Computed values

With LAK, we obtain for an O-site vacancy in a stack of orthorhombic Hf0.5Zr0.5O2 between two TiN(111) contacts with O added at an areal density of 5.6 nm⁻² (in Hf0.5Zr0.5O2 (orthorhombic), d = 6.7 Å from the outer electrode plane at interface 2, bonded neighbors 2 Hf + 2 Zr, 6.3x10^13 cm^-2) (remark: one site in one model; not checked against measurements) a formation energy at the metal gate Fermi level, chemical potential from O2 molecules of 6.40 eV, a ΔE_scav for O from this site to an interstitial position in the bulk-like part of the electrode (< 0 favourable) of 7.87 eV, a ΔE(O at this site + existing V_N in electrode → O on the N site), negative if downhill of 1.56 eV and a ΔE_seg of O from this site to the nearer interface (negative = favourable) of 2.67 eV.
With HSE06, we obtain for interstitial O in a stack of monoclinic HfO2(010) between TiN(001) electrodes (6.4 Å from the electrode's outer plane at interface 1, in the monoclinic HfO2, 9.4×10¹³ per cm²) (remark: one site in one model; the defect moves or rebonds away from this site; includes another atom's leaving its site; includes a wider rearrangement of the stack; a lone defect's would differ; only one void was searched; not checked against measurements) a formation energy at the metal gate Fermi level, chemical potential from O2 molecules of -5.51 eV.
With r²SCAN, we obtain for aluminum on zirconium's site in a stack of monoclinic ZrO2(010) sandwiched between TiN(001) electrodes (within the monoclinic ZrO2 layer, d = 10.7 Å from the electrode's outermost plane, interface 2, 7 O neighbours, 9.2×10¹³ cm^-2) (remark: one site in one model; includes a wider rearrangement of the stack; not checked against measurements) an E^f with the electron chemical potential at the electrode Fermi level, referred to elemental fcc Al and hcp Zr of 1.54 eV.
Calculations on interstitial O in a stack of orthorhombic Hf0.5Zr0.5O2 between W(001) electrodes with 6.0 more O per nm² (3.0 Å deep in the electrode from interface 1, areal density 7.5×10¹³ cm⁻²) with LAK (remark: one site in one model; includes a wider rearrangement of the stack; far spins add noise; not checked against measurements) yield a formation energy at the metal gate Fermi level, chemical potential from O2 molecules of 0.30 eV.